| Compound | Space group | Case | Method | Remark | Result |
|---|---|---|---|---|---|
| Ti2AlC | P6_3/mmc, hexagonal | Be incorporated on the Al sublattice | optB86b-vdW on r2SCAN geometries | not checked against measurements | dissolution energy of Be with elemental bulk Be and Al as reference states 1.60 eV |
| C on O's site with added H near the interface of amorphous Al2O3 on amorphous InGaZn4O7 | - | 0.3 Å into the amorphous Al2O3 from interface 1 | HISS | one site in one model; includes a wider rearrangement of the stack; its depth differs with its charge; the passivant doesn't stay bonded at the defect; a nearby site is lower; a lower state of another sort isn't counted; an unsure charge correction; not checked against measurements | H binding energy with EF at the valence band edge of a-InGaZn4O7 (free-atom reference, positive = bound) 5.27 eV; binding energy of H relative to a free H atom (positive if bound), Fermi level at midgap of amorphous InGaZn4O7 3.58 eV |
| Pt | Fm-3m, cubic | He at an interstitial site, another low site, He next to 6 Pt, 1.97 Å from the nearest ideal Pt site | r2SCAN | run without spin, though r2SCAN would give the crystal moments | closest He-Pt contact 2.15 Å |
| amorphous Si3N4 surface with 4.3 NH2 and 4.3 NH groups per nm² | - | C atom (in a molecule with no bond to the surface; bonded to O and 2 C; one of 2 alike) of intact adsorbed hexafluoroacetylacetone (enol), coverage 0.86 per nm² | r2SCAN+rVV10 | one small patch, and a learned potential made the glass; the surface is metastable, as it has a lower form; at best metastable, as a reacted form is lower | C–O bond length 1.24 Å; d_min(C–C) 1.43 Å; maximum C–C bond length 1.54 Å; z − z(top heavy atom of the adsorbate-free surface) 1.3 Å |
| the reaction Al(CH3)3* → Al(CH3)2* + CH3* on Al/Ni-terminated NiAl(110) precovered with 7.5 CH3 per nm² | - | 0.94 nm² cell | harmonic transition-state theory on RPBE//rev-vdW-DF2 | the layer rearranges into a higher form than its reference, and a lower one may exist; an adsorbed state may be short-lived; the layer rearranges into a lower form than its reference; the layer has a lower arrangement that the search missed; the barrier may be too high, as the path starts above the reactants' lowest state; the saddle has no imaginary mode on a rigid slab | log10 of the reverse rate coefficient in s⁻¹ per surface site at 300 °C, for unit coverages of the reacting species 2.9 |
| tetragonal (P42/nmc) phase of Hf0.5Zr0.5O2 doped with Ga on 12.5% of cation sites, with 3.12% of the O sites vacant for charge compensation | - | clamped to the polar phase's (001) plane at 0% biaxial strain, in its own lowest orientation, one quasi-random Hf14Zr14Ga4O62 cell | LDA | the same calculation in r2SCAN+rVV10 missed its lab check; the tetragonal cell is distorted, and is tetragonal only on average | total energy relative to the ferroelectric orthorhombic (Pca2_1) film -29.9 meV per formula unit |
| Ge-I | - | S-vacancy complex (S_Ge–V_Ge), at the measured lattice, charge -2, C3v symmetry, atom: the defect's S, with 3 Ge as neighbours | PBEsol | - | ωE (stiffest axis, all other atoms clamped, 64-site cell, 1 k-point) 229 1/cm |
| h-BN | - | B-B pair (B_N–B_N), at the measured lattice, charge -1, spin 1/2, about Cs symmetry, nucleus: B with 3 N at 1.45 to 1.47 Å, 3.1 Å from the atom with the most spin, mean of 2 alike | HSE06 | - | ¹¹B quadrupolar coupling constant CQ 3.63 MHz; EFG asymmetry parameter η 0.10; spin density integrated over the atom's Voronoi cell 0.013 electrons; p contribution to the site's PAW-sphere spin magnetisation 0.009 electrons |
| MgAl2O4 spinel | - | W incorporated on the Mg sublattice | r2SCAN with HSE06 band edges | - | zero-phonon energy for hole capture at a centre of charge +1 4.51 eV; Franck–Condon shift for hole capture at charge +1 1.69 eV; mean energy of the phonons coupled to hole capture by a centre of charge +1 64 meV; lower bound to the Huang-Rhys S factor for hole capture at a centre in charge state +1 26.2; classical barrier ΔEb for non-radiative hole capture in the +1 charge state 1.18 eV; emission FWHM at 300 K for hole capture in charge state +1 0.84 eV |
| clean strained-Si (001) surface (2×1, −1.5% in-plane strain) | - | reaction Bi (adatom) + Si (top layer) → Bi (top layer) + Si (adatom) (an adatom's exchange into the top layer), 2.29 nm² cell | r2SCAN+rVV10 | - | ZPE(final state) − ZPE(initial state) -0.01 eV |
| Si-site Ta at the symmetric tilt grain boundary with (114) boundary plane and [1-10] tilt axis in C11b WSi2 | - | most stable site, one solute atom per 0.82 nm² | r2SCAN | - | minimum Ta-Si distance from the solute 2.37 Å; minimum Ta-W distance from the solute 2.65 Å; Ta solute charge from Bader analysis 0.82 e; atomic volume of the Ta solute (Voronoi) 14.9 Å³ |
| alpha-Al2O3 | R-3c | Mg on Al's site next to Mg on Al's site, charge 0, spin 1, about Ci symmetry, nucleus: O with 2 Al at 1.84 to 1.96 Å and 2 Mg at 2.01 to 2.25 Å, with the most spin, mean of 2 alike | DD-PBE0 on HSE06 geometries | - | isotropic hyperfine interaction with the oxygen-17 nucleus -24.4 MHz; ¹⁷O anisotropic HFCC A_aniso (A∥ = A_iso + 2A_aniso) -59.9 MHz; nuclear quadrupole coupling constant of ¹⁷O -14.1 MHz; spin density integrated over the atom's Voronoi cell 0.777 electrons |
| amorphous mixed oxide of indium, gallium and zinc in the atomic proportions 4:2:3 | - | Zn atom (bonded to 4 O; 3.62 Å from the defect) at an O vacancy holding one H (charge -1; as H on metal; the missing O was bonded to 2 In and 1 Ga; nearest metals In at 1.8 Å, In at 1.8 Å, Ga at 2.1 Å, In at 3.1 Å and Ga at 3.2 Å) | LAK on r2SCAN geometries | such values missed their lab check; a learned potential made the glass; it may ionize in a larger cell; metals trap two of the electrons, and in HSE06 such forms are almost never as stable as charge +1 | C_Q(⁶⁷Zn) -18.2 MHz |
| Mn-doped (11-24)[1-100] symmetric tilt grain boundary in hcp Ru | - | 1.55 solute atoms per nm² | PBEsol | the same calculation in r2SCAN missed its lab check; the functionals disagree on the sign | min. E_seg, E(most stable segregation site) − E(most stable site in bulk Ru) 0.01 eV |
| solution-phase reaction Cl2 + SiH2(GeH3)2 → SiH2Cl(GeH3) + GeH3Cl (solvent: water) | - | undissociated molecules at 1 mol/L in pure water, no explicit solvent | LC-ωPBE-D3(BJ)/SMD//B3LYP-D4 | checked against only a few measurements | reaction Gibbs energy ΔrG at 25 °C -327.3 kJ/mol |
| 3C-SiC | F-43m | Sn on C's site, charge +3, 3 unpaired electrons, no free-carrier scattering, 1e20 defects/cm³ | PBEsol (partly with r2SCAN force constants) + T-matrix and Boltzmann transport | the same calculation in r2SCAN missed its lab check on dopants that give free carriers; leaves out scattering by the defect's spin or reorientation; from a small supercell, whose images affect the defect strongly | mean phonon-defect scattering rate at 2 THz (mass perturbation only) 1.5 ns⁻¹; mean phonon-defect scattering rate at 3 THz (mass perturbation only) 13 ns⁻¹; mean phonon-defect scattering rate at 4 THz (mass perturbation only) 120 ns⁻¹; mean phonon-defect scattering rate at 6 THz (mass perturbation only) 220 ns⁻¹; mean phonon-defect scattering rate at 8 THz (mass perturbation only) 75 ns⁻¹; mean phonon-defect scattering rate at 12 THz (mass perturbation only) 86 ns⁻¹ |